Compound  Symmetry  System  Method  Remark  Result
monoclinic HfO2  P21/c  S on O's site next to Ta on Hf's site, charge -1, spin 1, on the O site with 3 Hf at a mean 2.08 Å, about C1 symmetry, nucleus: Hf with 6 O at 2.03 to 2.26 Å and 1 S at 2.53 Å, 3.49 Å from the atom with the most spin  DFT-HSE06  hardly checked against measurements for such a metal; the isotropic part lacks core polarization  isotropic ¹⁷⁷Hf hyperfine coupling a 16.6 MHz; axial ¹⁷⁷Hf hyperfine coupling b (A∥ = a + 2b) 0.45 MHz
GaN(0001) with θ(Cl) = 3/4 ML, 1 ML being one per top Ga  -  one impact of a neutral 35 eV Ar atom, incident along the normal, aimed at a point 0.1 Å from the middle of the widest gap between the top atoms, on a line that passes 0.89 Å from Ga 0.1 Å below the top and 0.96 Å from N 0.7 Å below the top, slab at 0 K  DFT-r2SCAN  not checked against measurements; a longer run might end differently; one trajectory, not a mean; too near zero to tell its sign  lasting energy change (of the relaxed slab and whatever left it, at rest, over the untouched slab and the free projectile) 0.01 eV
InAs  -  Mo substituting for In (Mo_In), charge +1, 2 unpaired electrons, no free-carrier scattering, 1e20 defects/cm³  HSE06 (partly with r²SCAN force constants) + T-matrix and Boltzmann transport  the same calculation in r2SCAN missed its lab check on dopants that give free carriers; the defect's scattering is probably a little low; leaves out scattering by the defect's spin or reorientation  lattice thermal conductivity at 200 K 30.6 W/(m K); lattice thermal conductivity at 400 K 15.5 W/(m K); lattice thermal conductivity at 600 K 10.0 W/(m K)
bare rutile SnO2(110)  -  ordered monolayer of the phosphonic acid C6H2F5O3P (R-PO(OH)2 → RPO3H* + H*, R = pentafluorophenyl, H* on a surface anion), 2.33 molecules per nm², 1 per cell  rev-vdW-DF2  not checked against measurements; sensitive to the slab's thickness; protons moved, so the layer isn't quite the equation's product  reaction energy per molecule (from the uncoated surface and the gas, negative if favourable) -3.97 eV; reaction energy per area (from the uncoated surface and the gas, negative if favourable) -9.2 eV/nm²